{"formula": "SiHCl3 on the Ni/Si-terminated (111) surface of NiSi at an initial CH2CHCH2 coverage of 1.7 nm⁻²", "case": "lateral cell area: 1.16 nm²", "xc": "RPBE//rev-vdW-DF2", "remark": "the same calculation in rev-vdW-DF2 missed its lab check on clean surfaces", "E_ads (negative if bound) [eV]": 0.26, "adsorption energy difference from the bare surface (positive if weaker) [eV]": 0.05}
{"formula": "bare Si(111), with adatoms and rest atoms (2×2)", "case": "C atom (in C3H9Si; bonded to 3 H and Si; one of 3 alike) of reacted SiMe3Cl (split into C3H9Si (on Si) and Cl (on Si)), surface concentration Γ = 0.65 nm⁻²", "xc": "r2SCAN ΔSCF on r2SCAN+rVV10 geometries", "remark": "its lab check passed, but had no case like this; the real surface's full reconstruction is left out; other products may be lower", "E_B(C 1s) (adsorbate-free surface E_vac = 0, calibrated to one experimental line) [eV]": 288.65}
{"formula": "near-interface Si dangling bond backed by three O, SiO2 on Si0.75Ge0.25(110) strained to Si", "case": "4.3 Å into the amorphous SiO2 from interface 2, total charge 0, reaction: Si-H + NH3 → Si-NH2 + H2", "xc": "RPBE", "remark": "one path at one site in one model; an end point may not be fully relaxed; may include a change elsewhere in the stack; more than one step, with one saddle converged; the path dips below its end; not checked against measurements", "reverse reaction barrier [eV]": 1.35}
{"formula": "Al(CH3)F2 + HF → AlF3 + CH4 TS (protolysis, gas phase)", "case": "singlet pathway", "xc": "ωB97X-D3(BJ)", "d(H–C) of the forming bond [angstrom]": 1.60, "MBO(H···C) for the bond being formed": 0.28}
{"formula": "perovskite BaZrO3 with 2 Sc for Zr and 1 O vacancy in 8 formula units", "case": "lowest arrangement found, stress-free, space group Amm2, pseudocubic axes a ≤ b ≤ c", "xc": "DFT-LDA", "remark": "not checked against measurements; functionals disagree on whether it's polar; includes local shifts around the defects", "mean Zr polar displacement ⟨u_a⟩ [angstrom]": 0.007, "site-averaged Zr polar displacement δ_b [angstrom]": 0.007, "avg. Zr polar shift ∥ c [angstrom]": 0.000}
{"formula": "V2N (divanadium nitride)", "sg": "P-31m, No. 162", "case": "vacancy-mediated migration of Fe, occupying the V lattice site, associated with a missing V atom", "xc": "RPBE on r2SCAN geometries", "remark": "not checked against measurements", "solute–vacancy binding enthalpy at 0 K (positive when the pair is bound) [eV]": 0.32}
{"formula": "monoclinic As2Se3", "sg": "P21/c", "case": "Ir on As's site, on the 4e site with 3 Se neighbours at a mean 2.43 Å, in the growth that favours it most, with chemical potentials relative to the elements of -1.54 eV for Ir and -0.34 eV for As", "xc": "r2SCAN+rVV10 with HSE06 band edges", "remark": "a lower state may be missing; not checked against measurements", "formation energy E_f of the defect with charge +2 for a Fermi level at the top of the valence band [eV]": 2.24, "formation energy E_f of the defect with charge 0 for a Fermi level at the top of the valence band [eV]": 2.50, "formation energy E_f of the defect with charge -1 for a Fermi level at the top of the valence band [eV]": 3.95, "formation energy E_f of the defect with charge -2 for a Fermi level at the top of the valence band [eV]": 5.22, "formation energy E_f of the defect with charge -3 for a Fermi level at the top of the valence band [eV]": 6.94, "defect formation enthalpy with the Fermi energy at midgap [eV]": 2.50}
{"formula": "gas-phase reaction Cu(nacnac)(PH3) → Cu(nacnac) + PH3", "case": "nacnac: N,N'-dimethyl-2,4-pentanediiminato", "xc": "a collision-limit estimate on ωB97M(2)//PBE0-D3(BJ)", "remark": "not checked against measurements", "maximum possible log10 k∞ at 200 °C, k∞ in s⁻¹": 4.2, "maximum possible log10 k∞ at 300 °C, k∞ in s⁻¹": 6.5, "maximum possible log10 k∞ at 400 °C, k∞ in s⁻¹": 8.1}
{"formula": "amorphous In-Zn oxide (In:Zn = 1:3)", "case": "O atom (bonded to 1 In and 3 Zn; to 1 In and 4 Zn without the defect; 2.77 Å from the defect) at an O vacancy holding one H (charge -1; as H on metal; the missing O was bonded to 1 In and 3 Zn; nearest metals In at 1.7 Å, Zn at 1.9 Å, Zn at 2.0 Å, Zn at 2.2 Å and Zn at 3.1 Å)", "xc": "r²SCAN", "remark": "such values missed their lab check; a learned potential made the glass; it may ionize in a larger cell; metals trap two of the electrons, and in HSE06 such forms are almost never as stable as charge +1", "¹⁷O quadrupole coupling C_Q (eQV_zz/h) [MHz]": 2.69, "quadrupolar asymmetry": 0.28}
{"formula": "cubic zinc-blende AlN with 4.17% of the cations substituted by Zn and 4.17% by Sn", "case": "fully relaxed Al44Zn2Sn2N48 supercell, one special quasi-random structure", "xc": "r2SCAN+rVV10", "remark": "not checked against measurements", "a-axis lattice parameter [angstrom]": 4.397}
{"formula": "amorphous gallium-zinc oxide (1:5 Ga:Zn)", "case": "O atom (neighbours Zn at 1.89 Å (which has 2 O), Zn at 2.00 Å (4 O), Zn at 2.02 Å (4 O), Zn at 2.04 Å (4 O); 3.28 Å from the defect) at an O vacancy holding one H (charge 0; as H on metal; the missing O was bonded to 4 Zn; nearest metals Zn at 1.9 Å, Zn at 2.0 Å, Zn at 2.1 Å, Zn at 2.4 Å and Zn at 3.6 Å)", "xc": "LAK on r2SCAN geometries", "remark": "not checked against measurements; a learned potential made the glass; this form is never the stable one in HSE06", "oxygen-17 isotropic hyperfine coupling (HFC) [MHz]": -40.8, "principal ¹⁷O hyperfine coupling constant of smallest magnitude [MHz]": -31.3, "principal ¹⁷O hyperfine coupling constant of intermediate magnitude [MHz]": -31.6, "¹⁷O hyperfine principal value (largest in magnitude) [MHz]": -59.6}
{"formula": "zinc-blende GaAs", "sg": "F-43m", "case": "As on Ga's site next to B on Ga's site, charge +1, spin 1/2, about Cs symmetry, nucleus: As with 4 As at 2.49 to 2.65 Å, part of the defect, 2.65 Å from the atom with the most spin", "xc": "DD-PBE0 on HSE06 geometries", "quadrupole coupling constant e²qQ/h of ⁷⁵As [MHz]": -15.8, "Voronoi spin population of the atom [electrons]": 0.075}
{"formula": "anatase titanium(IV) oxide", "case": "N atom occupying an O lattice site neighboring an Al atom occupying a Ti lattice site, charge state +1, C1 symmetry, close to Cs", "xc": "r²SCAN", "N-O bond distance at the defect site [angstrom]": 1.339, "mean separation of the defect's aluminum atom from 2 neighbouring oxygen atoms [angstrom]": 1.778, "net μ_spin [μB]": 1}
{"formula": "hydroxylated m-HfO2(-111) slab with 2.3 singly coordinated and 2.3 bridge-bonded OH groups per nm² of surface", "case": "O atom (bonded to C and Hf, and to Hf of the surface; one of 2 alike) of intact adsorbed Hf(OtBu)4, surface concentration Γ = 0.57 nm⁻²", "xc": "PBEsol ΔSCF on r2SCAN+rVV10 geometries", "remark": "not checked against measurements", "core-level O 1s binding-energy shift (relative to O bonded to C and Hf in gaseous Hf(OtBu)4) [eV]": -0.22}
{"formula": "adsorbate-free Ru(0001)", "case": "Ru atom (bonded to H and 6 C, and to 3 Ru of the surface) of intact adsorbed RuCp2, surface concentration Γ = 0.99 nm⁻²", "xc": "RPBE ΔSCF on r2SCAN+rVV10 geometries", "remark": "its lab check passed, but had no case like this; partly dissociated, with a bond stretched by over 18%; less sure for a transition metal in a compound", "BE(Ru 3d5/2) relative to the Fermi edge with single-line experimental calibration [eV]": 279.88, "Ru 3d5/2 CLS relative to the substrate component [eV]": -0.12}
{"formula": "amorphous indium gallium zinc oxide with an atomic ratio of In:Ga:Zn = 1:4:1", "case": "O atom (bonded to 2 Ga and 1 Zn at 1.83 to 1.94 Å), quenched, defect-free, sample ID 6", "xc": "r2SCAN with semicore states", "remark": "such values missed their lab check; a learned potential made the glass", "¹⁷O quadrupole coupling C_Q (eQV_zz/h) [MHz]": 4.89}
{"formula": "Ag (metallic silver)", "sg": "Fm-3m, No. 225", "case": "potassium impurity atoms dissolved", "xc": "RPBE on r2SCAN geometries", "remark": "the same calculation in r2SCAN missed its lab check on differences between solutes", "equilibrium E_a for diffusion via vacancies, from the ground-state site [eV]": 0.80}
{"formula": "ZrSi2", "sg": "Cmcm", "case": "interstitial C, most stable site, C taken from CH4 with release of H2", "xc": "r2SCAN+rVV10 on rescaled r2SCAN geometries", "remark": "not checked against measurements", "heat of solution without zero-point correction [eV]": 3.94, "dissolution energy with r2SCAN zero-point correction [eV]": 3.39}
{"formula": "dissociation step *CHCHCCHCCH → *CHCCHCCH + *CH on the (100) facet of Ir", "xc": "harmonic transition-state theory on rev-vdW-DF2", "remark": "this method missed its lab check on barriers", "log10 of the rate constant of the forward reaction in s⁻¹ at 200 °C": 1.7, "log10 of the rate constant of the forward reaction in s⁻¹ at 300 °C": 3.7, "log10 of the rate constant of the forward reaction in s⁻¹ at 400 °C": 5.1, "log10 of the reverse rate coefficient in s⁻¹ per surface site at 300 °C, for unit coverages of the reacting species": 1.9}
{"formula": "tungsten interstitial in amorphous Si4O5N2", "case": "+1 charge state, average over supercells", "xc": "PBEsol on r2SCAN geometries", "remark": "not checked against measurements; a learned potential made the glass; an electronic state is unsure", "barrier to diffuse 10 Å from its lowest-energy site [eV]": 3.17}
{"formula": "vapor-phase NbCl5(PH3) splitting into neutral NbCl5 and PH3 fragments", "xc": "CCSD(T)//ωB97X-D3(BJ)", "remark": "not checked against measurements", "bond dissociation energy at 0 K [eV]": 0.58}
{"formula": "gaseous SbH2(SH)", "case": "name: dihydrido(sulfanyl)antimony", "xc": "binary-encounter-Bethe (BEB) theory on G0W0 levels//ωB97X-D3(BJ)", "remark": "not checked against measurements", "total ionization cross section at an incident electron energy of 70 eV [Å²]": 10.1, "total ionization cross section at an incident electron energy of 100 eV [Å²]": 9.19, "total ionization cross section at an incident electron energy of 200 eV [Å²]": 6.65, "total ionization cross section at an incident electron energy of 500 eV [Å²]": 3.63, "total ionization cross section at an incident electron energy of 1000 eV [Å²]": 2.13}
{"formula": "the reaction SiH2I2* → SiHI2* + H* on Si-terminated C54-TiSi2(111) precovered with 10.3 CH3 per nm²", "case": "1.36 nm² cell", "xc": "harmonic transition-state theory on rev-vdW-DF2", "remark": "this method missed its lab check on clean surfaces' barriers; the surface itself rearranges; the layer rearranges into a lower form than its reference; the layer has a lower arrangement that the search missed; counts from the reactant's rearranged layer; may include a further rebuilding of the surface; the barrier may be too low, as DFT didn't follow the whole path", "log10 of the rate constant of the forward reaction in s⁻¹ at 200 °C": -2.1, "log10 of the rate constant of the forward reaction in s⁻¹ at 300 °C": 0.4, "log10 of the rate constant of the forward reaction in s⁻¹ at 400 °C": 2.2}
{"formula": "W on Ga's site near the interface of amorphous Al2O3 on β-Ga2O3(-201)", "case": "at a depth of 2.3 Å inside the β-Ga2O3, measured from interface 1", "xc": "HSE", "remark": "one site in one model; shallow levels aren't counted", "lowest-formation-energy charge state, E_F at VBM of β-Ga2O3 [e]": 3, "stable charge state at E_F = CBM of β-Ga2O3 [e]": 0.00}